DFT results

Within r2SCAN+rVV10, 1T-NbS2 in P-3m1 is found to have a calculated E_gap of 0.00 eV. As measured, NbS2 (2H, P63/mmc) has a band gap of 0 eV (a metal, no gap). Ba₂MgAsP in Cmc2₁, #36 was studied in HSE, where its calculated lowest direct bandgap equals 1.80 eV. Within r2SCAN+rVV10, Ni₆InTe₂ in I4mm, #107 (remark: the magnetic order is undecided) is found to have a net magnetic moment μ of 0.00 μB per atom. A (130) slab of MgTa₂N₄ in Cmcm, #63 was studied in r²SCAN, where its surface energy equals 1.49 J m⁻². Within RPBE, a (110) slab of SrLa₄Pt₄ in I4/m, #87 is found to have a ΔE_C (RPBE) of 3.37 eV, an energy of adsorption of CH₃ (GGA-RPBE) of 0.58 eV and a ΔE(*C) − ΔE(*CH₃) (GGA-RPBE) of 2.79 eV. Within r2SCAN+rVV10, CrNbSe₄S in P2₁/m, #11 is found to have a calculated E_gap of 0.00 eV. A (001) slab of BiInTe in Pnma, #62 was studied in band alignment in G0W0 (on r2SCAN's bands), where its ionization energy (G0W0) equals 5.46 eV, its electron affinity χ at the G_0W_0 level equals 4.89 eV, its G0W0 hole injection barrier from silicon at the most stable surface equals -0.47 eV, its G0W0 min(CBO, VBO) vs. Si equals -0.47 eV and its CBO vs Si (G0W0, most stable face) equals -0.27 eV. 6H-perovskite Ba₃ZnRu₂O₉ was studied in r²SCAN, where its ρ_calc equals 6.66 g cm⁻³, its decomposition energy ΔEd (compound minus competing phases) equals -59 meV/atom and its cohesive energy equals 5.18 eV/atom. Within r²SCAN, TaFe in R3̄m, #166 is found to have a formation energy from the elements of -0.09 eV/atom. Hf2AlN MAX phase in P63/mmc was studied in DFT-LDA, where its net magnetic moment μ equals 0.00 μB per atom. Within G0W0@r2SCAN, ZnBeO₂ in I4̄2d, #122 is found to have a calculated difference between the direct and fundamental G0W0 band gaps without excitonic effects of 0.00 eV. Rb₃In₂Sb₃ in Cmcm, #63 was studied in r2SCAN+rVV10, where its shear modulus equals 13 GPa and its modulus of elasticity equals 32 GPa. Within r²SCAN, a (102) slab of Sr₂CuO₂Se in P4/mmm, #123 is found to have a surface energy of 0.86 J m⁻². Within r2SCAN+rVV10, Y2MgTe4 in Fd-3m is found to have a cell volume per atom of 34.7 Å³/atom. Within r²SCAN, Ca₂AgSbO₆ in P2₁/c, #14 is found to have a shear modulus of 48 GPa and a modulus of elasticity of 126 GPa. A (101̄2) slab of ScMgIn in P6₃/mmc, #194 was studied in r²SCAN, where its WF equals 3.87 eV.